DFT results

[ωB97M-V/SMD//B3LYP-D4] first transition state in the aqueous cleavage of the Si-N bond of Si(NHSiH3)2(OH)-NHSiH3 (a cluster model of silicon nitride) by HF with H3O⁺, 3 further explicit waters, etchant at 1 mol/L, its parts already together, associative path; at this point: Si-F forms and 2 H transfers: Wiberg bond index of the Si–N bond to the leaving group = 0.55, IAO net charge q(Si) of the central atom = 1.79 e, IAO charge on the leaving N = -0.95 e, Wiberg index for the partially formed Si-F bond = 0.12